Simulation summary

Within rev-vdW-DF2, an ordered monolayer of the phosphonic acid C12H27O3P (R-PO(OH)2 → RPO3* + H2, R = dodecyl) on bare Au(111) surface (coverage 3.92 molecules nm⁻², 2 per surface cell) (remark: this kind of calculation missed its lab check; such changes were mostly too negative; without the herringbone reconstruction) is found to have a change in work function on coating of 0.03 eV. An ordered monolayer of the sulfonic acid C10H5F17O3S (R-SO3H → RSO3* + H*, R = 1H,1H,2H,2H-perfluorodecyl, H* on a surface anion) on bare Cu2O(111) (2.15 molecules per nm², 2 per cell) was studied in rev-vdW-DF2 (remark: this kind of calculation missed its lab check; such changes were mostly too negative; a non-stoichiometric surface may be more stable; includes a rearrangement of the surface), where its change in work function on coating (the step in the vacuum level, with no band bending) equals -0.02 eV. Within BEEF-vdW on rev-vdW-DF2 geometries, an ordered monolayer of the thiol C11H24OS (R-SH → RS* + ½ H2, R = 11-hydroxyundecyl) on bare Cu(100) (3.94 molecules per nm², 1 per cell) (remark: this kind of calculation missed its lab check; without the metal adatoms that real thiolates bind; such changes were mostly too negative) is found to have a change in work function on coating of -1.41 eV. Within optB88-vdW on rev-vdW-DF2 geometries, an ordered monolayer of the thiol C4H10S (R-SH → RS* + H*, R = butyl, H* on a surface anion) on clean anatase TiO2(101) surface (coverage 3.45 molecules nm⁻², 2 per surface cell) (remark: this kind of calculation missed its lab check; such changes were mostly too negative; protons moved, so the layer isn't quite the equation's product) is found to have a change in work function on coating (the step in the vacuum level, with no band bending) of -1.17 eV.